DFT results

We ran SevenNet-0 (machine-learned potential) on TaW$_{8}$ [I4/mmm, no. 139] and found that its elastic modulus C$_{44}$ is 27.02 GPa, its ν (Hill average) is 0.447, its longitudinal sound velocity v$_{l}$ (polycrystalline) is 4.201 km s⁻¹, its shear sound speed (polycrystalline) is 1.306 km s⁻¹ and its Debye temperature from elastic wave velocities is 174.3 K. When Ta$_{2}$W$_{2}$O$_{11}$ [R-3m, no. 166] is calculated with PET-OMAD-S+D3(BJ) (machine-learned potential), the elastic modulus C$_{44}$ is 20.71 GPa and the ν (Hill average) is 0.306.